Simulation summary

1. CdI2-type SnSe2: LDA shear modulus (Hill average) 21.66 GPa, Young's modulus (Hill average) 55.92 GPa, elastic constant C11 109.0 GPa, elastic constant C12 33.73 GPa, elastic constant C13 30.00 GPa
2. trigonal Se: GLLB-SC electron effective mass 0.23 electron masses